First-principles data

We ran r2SCAN+rVV10 on NiCp2 adsorbed on bare RuAl(110) (molecularly adsorbed at 1.00 per nm²) (remark: partly dissociated, with a bond stretched by over 18%) and found that its largest change in C-C bond length on adsorption is 0.078 Å and its largest change in C-H bond length on adsorption is 0.017 Å.